Simulation summary

compound  space group  system  method  remark  result  measured
silica  Ibam  neutral oxygen vacancy, site 8j at 0.08 0.29 0, O-rich  r²SCAN  -  unrelaxed formation energy E_f 6.75 eV; ΔM_net 0.0 μ_B  -
K4Er3ScO8  R-3m  antisite potassium on the erbium sublattice  r2SCAN with HSE06 band edges  further charges may be stable  luminescence band width at 300 K for capture of an electron by the defect with charge -1 0.64 eV  -
DyPdZn  P-62m  (0001) surface, ending in Pd2Zn3 over Dy3Pd  r²SCAN  -  workfunction 4.1 eV  -
ekanite (Ca2ThSi8O20)  -  phosphorus substituting for silicon  r2SCAN with HSE06 band edges  -  (+/−) CTL above the VBM 5.06 eV; (+/−) CTL below the CBM 1.74 eV  -
monoclinic zirconium dioxide  -  gallium–germanium defect pair (Ga_Zr–Ge_Zr)  HSE  -  E_b (Ga_Zr^{0} + Ge_Zr^{0} ⇌ (Ga_Zr–Ge_Zr)^{0}, positive means attraction) 0.43 eV; E_b (Ga_Zr^{-} + Ge_Zr^{0} ⇌ (Ga_Zr–Ge_Zr)^{-}, positive means attraction) 0.34 eV; E_b (Ga_Zr^{-} + Ge_Zr^{2-} ⇌ (Ga_Zr–Ge_Zr)^{3-}, positive means attraction) -0.01 eV  -
Mn5Sn7  I4mm  (110) surface, ending in Sn over 2 Sn  r²SCAN  -  workfunction 4.3 eV  -
Hf2Cr2C3  C2/m  (1 0 0) slab, terminated by a half-occupied layer of C, with Hf beneath  r²SCAN  -  perpendicular relaxation of the outermost carbon atoms away from the slab's central plane -0.23 Å  -
LaZn3As3  Pnma  self-trapped electron  r²SCAN  no self-trapped carrier was found  energy gain upon self-trapping 0.00 eV  -
rock salt germanium telluride  -  (3 1 1) slab, terminated by a half-occupied layer of Ge, with Te beneath, from the bulk band edges  r2SCAN+rVV10  -  E_vac − E_VBM 4.5 eV  -
Ca2Mg2GeSi  P4mm  magnesium vacancy  DD-RSH-CAM  -  (0/−) CTL above the VBM 0.01 eV; (0/−) CTL below the CBM 0.38 eV; (−/2−) CTL above the VBM 0.04 eV; (−/2−) CTL below the CBM 0.34 eV  -
titanium dioxide-B  -  native oxygen interstitial  r2SCAN with HSE06 band edges  -  (0/2−) CTL above the VBM 2.79 eV; (0/2−) CTL below the CBM 1.58 eV  -
Ag2InBS4  I-4  Mg on In's site  r2SCAN with HSE06 band edges  -  (0/−) CTL above the VBM 0.11 eV; (0/−) CTL below the CBM 2.04 eV  -
DyCuW2O8  P-1  (100) surface, ending in half a plane of CuO2 over O  r²SCAN  4f levels left out  azimuthally averaged tensile surface stress 1.8 N/m  -
AlMoO4  Cmmm  (0 1 0) slab, O-terminated, with AlMoO2 beneath, from the bulk band edges  HSE  -  E_vac − E_VBM 6.9 eV  -
LaPt2Ge2  P4/nmm  (1 0 1) slab, terminated by 2 La, with PtGe beneath  r²SCAN  -  workfunction 2.2 eV  -
sapphire (aluminum oxide)  -  chromium substituting for aluminum  r2SCAN with HSE06 band edges  further charges may be stable  luminescence band width at 300 K for capture of an electron by the defect with charge +1 0.77 eV  -
frankdicksonite (barium fluoride)  -  potassium substituting for barium  r2SCAN with HSE06 band edges  further charges may be stable  ZPL (e⁻ capture at q = 0) 6.31 eV; reorganisation energy λ for electron capture by a centre of charge 0 2.93 eV; average vibrational quantum for electron capture by a centre of charge 0 42 meV; lower-bound Huang-Rhys factor for capture of an electron by the defect with charge 0 69.6; classical barrier height E_b for radiationless electron capture at defect charge 0 0.98 eV; PL peak position for radiative electron capture by the 0 charge state 3.38 eV  -
Ba3FeIr2O9  P6_3/mmc  -  r²SCAN  -  volume per atom 14 Å³/atom  -
valentinite (antimony(III) oxide)  -  interstitial hydrogen, in the growth that favours it most  r2SCAN with HSE06 band edges  -  energy of formation for net charge +1 with the electron chemical potential at the VBM -0.81 eV; energy of formation for net charge -1 with the electron chemical potential at the VBM 3.64 eV  -
MgHgCd2Se4  I-42m  (0 0 1) slab, terminated by a half-occupied layer of Cd, with 2 Se beneath  r2SCAN+rVV10  -  perpendicular relaxation of the outermost cadmium atoms away from the slab's central plane -1.35 Å  -
AlB2-type VB2  P6/mmm  (10-10) surface, ending in half a plane of V over B  r²SCAN  -  workfunction 3.6 eV  VB2 (P6/mmm): work function = 4.03 eV (298 K)
Sr3La4O9  Cc  (2 0 1) slab, SrO-terminated, with Sr beneath, from the bulk band edges  r²SCAN  -  E_vac − E_VBM 3.3 eV  -
Ru2Ge3  P-4c2  (102) surface, ending in Ge over Ge and Ge  r²SCAN  -  workfunction 4.7 eV  -
beta-silicon nitride  -  interstitial sodium, in the growth that favours it most  r2SCAN with HSE06 band edges  further charges may be stable  energy of formation for net charge +1 with the electron chemical potential at the VBM -2.12 eV  -